Simulation summary

- near-interface Ti_Al plus H in an a-Al2O3/a-InGaZnO4 stack, depth in a-Al2O3 = 1.3 Å, relative to interface 1: hybrid DFT (HSE06) (remark: one site in one model; the passivant doesn't stay bonded at the defect; its depth differs with its charge; not checked against measurements) binding energy (positive if bound) relative to interstitial H 5.2 Å into the amorphous Al2O3, Fermi level at the VBM of amorphous InGaZnO4 0.12 eV, EB, positive when bound, relative to interstitial H 5.2 Å deep in amorphous Al2O3, EF at the centre of the amorphous InGaZnO4 gap 0.12 eV, energy to release H to an interstitial site 5.2 Å into amorphous Al2O3, Fermi level at the CBM of amorphous InGaZnO4 0.12 eV